When InAlN2O8 (C2) is calculated with SevenNet-l3i5 (machine-learned potential), the bulk elastic modulus is 39 GPa.
We ran r2SCAN on SnGe4Te5 (Cm) (-1.2% isotropic strain within the (001) plane) and found that its cell volume per atom is 29 Å^3/atom.
When an isolated sheet of NbWReS6 (uniaxial ΔL/L0 = -1% along the in-plane direction orthogonal to a shortest lattice vector) is calculated with LDA, the E_vac − E_CBM is 4.7 eV.
We ran MACE-MPA-0 (machine-learned potential) on NaNbO3 (R3c) and found that its total energy with respect to the Pm-3m structure is -30.69 meV atom⁻¹.
When LiCl (α, Fm-3m) at ambient pressure is measured, the melting point is 883 K. We ran r2SCAN on rock-salt LiCl (Fm-3m) (at 3 GPa) and found that its direction-averaged hole mass mh (harmonic mean) is 1.251 mₑ and its melting temperature Tm is 1330 K.
When Sn2Ge3Si3 (P3m1) (P = 4 GPa) is calculated with PBE, the computed band gap is 0.0 eV.
We ran rev-vdW-DF2 on In2SbBr (P-6m2) and found that its formation energy per atom is -0.2 eV atom⁻¹.
When Sn2GeSi (Pmm2) (under uniaxial strain of -2.25% in the [100] direction) is calculated with SevenNet-0 (machine-learned potential) (remark: doubtful: it relaxed to a cell whose proportions differ from the given one's by over 8%), the cell volume per atom is 28 Å^3/atom.
We ran PBEsol on Ni3PdSi4 (Pm) (under uniaxial strain of +1.2% in the [010] direction) and found that its longest center-to-vertex distance in the Si coordination polyhedron is 2.767 Å and its mean transverse strain ε_trans is -0.483 %.
We ran PBEsol on InGaN2 (P4/mmm) and found that its formation energy per atom is 0.1 eV atom⁻¹.
We ran PET-OMat-S (machine-learned potential) on InGaAl2O6 (R3) (-0.8% isotropic strain within the (0001) plane) and found that its E_strained − E_unstrained is 1.836 meV atom⁻¹ and its mean in-plane stress (negative in compression) is -3.678 GPa.
We ran PET-OMAD-S (machine-learned potential) on Au2In3Sn (R3m) and found that its formation energy per atom is -0.2 eV atom⁻¹.
We ran PBE on AuCuAl2O4 (P-6m2) and found that its formation energy per atom is -2.0 eV atom⁻¹.
We ran PET-OMAD-S (machine-learned potential) on ScCdInO4 (R3m) (-2% isotropic strain within the (11-20) plane) and found that its cell volume per atom is 14 Å^3/atom.
We ran LDA on Sc2VN3 (P-3m1) and found that its unit-cell edge length a is 3.029 Å, its c-axis length is 7.433 Å, its crystal density is 5.141 g/cm³, its nearest-neighbor distance averaged over all atoms is 2.126 Å, its minimum first-shell coordination distance d_min of N is 2.074 Å and its longest center-to-vertex distance in the N coordination polyhedron is 2.182 Å.
We ran PET-OMAD-S (machine-learned potential) on antiperovskite Ca3PbO (Pm-3m) (P = 2 GPa) (remark: without LO-TO splitting) and found that its highest phonon wavenumber at q = 0 (without LO–TO splitting) is 296 cm^-1.
When HfZr3N4 (C2/m) is calculated with r2SCAN, the cell volume per atom is 12 Å^3/atom.
When Co3Pt2Ni3 (P-4m2) (-2% isotropic strain within the (001) plane) is calculated with PBEsol, the net magnetic moment μ is 1.0 μ_B/atom.
When Mn6Hg2CN (P4/mmm) is calculated with TPSS, the net magnetic moment μ is 1.9 μ_B/atom.
When CoCuAl (I4mm) is calculated with MS2, the computed band gap is 0.0 eV.
We ran rev-vdW-DF2 on GeInSbSe4 (I-4m2) and found that its formation energy per atom is -0.2 eV atom⁻¹.
We ran PET-OMat-S (machine-learned potential) on γ-tin difluoride (P41212) (-1% isotropic strain within the (001) plane) and found that its E_strained − E_unstrained is 0.311 meV atom⁻¹ and its mean in-plane stress (negative in compression) is -0.258 GPa.
We ran PET-MAD-S 1.6 (machine-learned potential) on MoWB8 (C2/m) and found that its formation energy per atom is -0.2 eV atom⁻¹.
When La2PdNiGa4 (Amm2) is calculated with PET-OMat-S (machine-learned potential) (remark: without LO-TO splitting), the highest phonon wavenumber at q = 0 (without LO–TO splitting) is 232 cm^-1.